Simulation summary

RPBE//rev-vdW-DF2 gives CF3C(O)CC(CF3)O(a) → CC(CF3)O(a) + CF3CO(a) on the iridium (111) surface (remark: not checked against measurements) a reaction energy (each species adsorbed separately) of -0.24 eV.
optB88-vdW//r2SCAN+rVV10 predicts that the reaction Mo(CO)6 → Mo(CO)5* + CO at a full inhibitor layer of (dimethylamino)trimethylsilane (bound by SiMe3(NMe2) + H* → SiC3H9* + C2H7N; 2.7 per nm²) on amorphous Al2O3 surface bearing 7.2 OH groups per nm² (lateral cell area: 1.11 nm²) (remark: not checked against measurements; one patch of a glass that a learned potential made; the slab has a lower form) has a reaction energy (from the separated reactants to the adsorbed products) of 1.29 eV.
optB88-vdW//rev-vdW-DF2 gives the reaction MoOI2* → MoI2* + O* on Mo(321) (remark: this method puts whole depositions too far uphill; a bond is so stretched that an adsorbate may be little more than its pieces) a reaction energy (each species adsorbed separately) of -0.29 eV.
rev-vdW-DF2 predicts that the surface reaction CHCHCCH2O(ads) + O(ads) → CHCHCCHO(ads) + OH(ads) on Ru(10-15) (remark: not checked against measurements) has a reaction energy (each species adsorbed separately) of -0.02 eV.
ωB97M-V//r2SCAN+rVV10 gives the reaction HfCl4 → HfCl3* + Cl* (opening one of the surface's Si-O bonds) on amorphous SiO2 with 4.1 Si-CH3 per nm² (1.45 nm² cell) (remark: not checked against measurements; may include the release of crowding strain; one patch of a glass that a learned potential made; the slab may have a lower form) a reaction energy (from the separated reactants to the adsorbed products) of -1.42 eV.
r2SCAN+rVV10//rev-vdW-DF2 gives the elementary step Al(CH3CH(CH2)CH3)F* → F* + Al(CH3CH(CH2)CH3)* on the Al/Rh termination of RhAl(110) (remark: this method puts whole depositions too far uphill) a reaction energy (each species adsorbed separately) of 0.70 eV.
optB88-vdW//rev-vdW-DF2 gives Al(CH3)ClF(a) → Al(CH3)Cl(a) + F(a) on the Al-terminated (110) face of Al3Ti (remark: this method puts whole depositions too far uphill) a reaction energy (each species adsorbed separately) of 0.45 eV.
HSE06-D3(BJ)//r2SCAN+rVV10 with a ωB97M-V cluster correction gives the reaction SiCl2(g) → SiCl2* (addition to dangling bonds; the Si atom bridges the two sites) at the two atoms of one dimer (bare Ge and bare Ge) on H/Si(001)-(2×1), H-covered everywhere but the reaction site (2.36 nm² slab cell) (remark: not checked against measurements) a reaction energy (from the separated reactants to the product) of -2.16 eV.